Simulation summary

Crystal  System  Theory  Central atom–ligand distance d(P–C) [Å]  Internuclear separation R(P–N) [Å]  Angle between two P–C bonds [deg]  θ_min(C–P–N) [deg]  Largest ∠C–P–N [deg]
gaseous PMe2(NEtMe)⁺  doublet, cation of: (ethylmethylamino)dimethylphosphine  ωB97X-D3(BJ)  1.801  1.646  109  109  110